compound & system & theory & remark & result \\
\hline
(101)-oriented α-cristobalite SiO$_2$ with 4.9 single surface silanol groups per square nanometer & etch step (*NH)SiF2(CH3) + HCl(g) → *NH2 + SiClF2(CH3)(g) (HCl breaking the last Si-N back bond), periodic slab with a lateral area of 1.63 nm² & HSE06-D3(BJ)//r²SCAN+rVV10 with a CCSD(T) cluster correction & r2SCAN+rVV10 missed its lab check on barriers; a higher saddle may lie on the way; the saddle covers only a later part of the step & E(TS) − E(adsorbed reactants) 0.52 eV; saddle-point energy relative to the separated-reactant asymptote 0.24 eV; effective activation energy E$_a$,eff (largest rise from any state to any subsequent state, desorption included) 0.52 eV \\
Ge(111) surface with F termination & reaction H(g) + F* → HF(g) (abstraction by a radical) at a surface Ge atom, 1.25 nm² slab cell & HSE06-D3(BJ)//r²SCAN+rVV10 & r2SCAN+rVV10 missed its lab check on barriers & surface reaction barrier from the adsorbed reactant, E$_{act}$ 0.43 eV; ΔE$_{TS}$ with reactants at infinite separation as reference 0.41 eV; reverse activation energy from the adsorbed products 2.20 eV; E$_a$,overall incl. desorption (largest energy increase from any state to a later one) 0.43 eV \\
bare p(2×2)-reconstructed Si(100) with tilted dimers & reaction TaCl5 → TaCl4* + Cl* (dissociative adsorption), periodic cell with a 1.18 nm² cross section & r²SCAN+rVV10 & this method missed its lab check on barriers; a lower path may exist; no saddle was found; the barrier from the intact adsorbed state is unknown & forward activation energy E$_a$ (from the initial state) 0.00 eV \\